Simulation summary

compound  space group  case  theory  remark  electron affinity [eV]
NaNdS2  R-3m  (10-14) surface, ending in NaNdS2 over NaNdS2, from the bulk band edges  DFT-r2SCAN  4f levels left out  2.84
In4(P2S6)3  P21/c  (101) surface, ending in 2 S (out of In2P2S6) over PS3 (out of InP2S6), InPS3 (out of InP2S6), In2P2S4 (out of In2P2S6) and InP2S6, from the bulk band edges  DFT-HSE06  -  4.38
Zn2Fe(PO4)2·4H2O  P21/c  (102) surface, ending in O over H, from the bulk band edges  DFT-HSE06  -  2.55
Cu2HgSiTe2Se2  C2  (110) surface, ending in half a plane of Hg over Se, from the bulk band edges  DFT-HSE06  -  4.14